DFT results

MACE-MPA-0 (machine-learned potential) run on Pt2CuAl4 (No. 166) finished: elastic stiffness constant C44 = 35.96 GPa, Poisson's ratio from the Hill-averaged bulk and shear moduli = 0.361, aggregate compressional wave velocity VP = 4.701 km/s, transverse sound velocity vt of the polycrystalline aggregate = 2.194 km/s, ΘD (elastic) = 296.6 K
Hartree-Fock run on Nb2S5 (No. 62) finished: calculated direct gap Eg,dir = 7.495 eV
SCAN run on Na2Li2ZrS2O2 (No. 12) (remark: doubtful: it includes the strain energy of another functional's geometry) finished: heat of formation = -2.05 eV atom⁻¹
DFT (r2SCAN) run on BaAs (No. 187) (remark: doubtful) finished: directionally averaged hole effective mass (harmonic mean) = 0.971 m_0
MACE-MPA-0 (machine-learned potential) run on Ni6SiSb (No. 123) (remark: without LO-TO splitting) finished: highest optical phonon frequency at Γ = 285 cm-1
DFT (PBEsol) run on PdAuAg2Ga6 (P2) finished: power reflection coefficient at 589 nm = 75.14 %, real part of the complex refractive index at 589 nm = 2.169, extinction coefficient at 589 nm = 4.985, real part of the complex refractive index at 193 nm = 0.776, extinction coefficient at 193 nm = 1.883
sX-LDA run on Ba3FeSn2O9 (No. 164), at 2.5 GPa finished: total magnetic moment per atom = 0.27 μB per atom
PBEsol+SOC run on Mn2Co3Ge (No. 164) finished: total magnetic moment per atom = 1.50 μB per atom
SevenNet-0 (machine-learned potential) run on Sc2GeSe4 (Fd-3m) finished: lowest zone-center optical phonon frequency (negative if imaginary) = 42.28 cm-1
DFT (r2SCAN) run on Co2AgCu (No. 8) finished: V/N = 12.7 A^3/atom
PET-OMat-S (machine-learned potential) run on Ni2SnSb (No. 187), +2.25% biaxial strain in the (11-20) plane finished: V/N = 17.7 A^3/atom
DFT (PBEsol) run on CsCrSb2S7 (C2), spins up-up-down finished: calculated E_gap = 0.54 eV